First-principles data

At the r2SCAN with spin–orbit coupling level, ScInTe3 [No. 36] (remark: The undoped crystal's own electrons and holes change the coefficient by 10 μV/K or more up to 10¹⁸ per cm³ at 600 K and up to 10¹⁹ at 900 K, and the second set's often at heavier doping and lower temperature too. Those values hang on the gap, and on giving electrons and holes the same relaxation time. r2SCAN usually makes a gap too narrow. HSE06 gives these bands a gap of 0.86 eV) shows a undoped carriers of each sign (300 K) of 1.3e+15 per cm³, a undoped carriers of each sign (600 K) of 4.7e+17 per cm³ and a undoped carriers of each sign (900 K) of 4.6e+18 per cm³.
According to DFT (r2SCAN), Ir 4f in LaIr4B4 [No. 86] (reference: iridium, in space group 225) has a binding energy from the Fermi level of 60.78 eV, a binding energy shift of -0.02 eV, an initial state part of the shift of -0.29 eV and a screening part of the shift of 0.27 eV.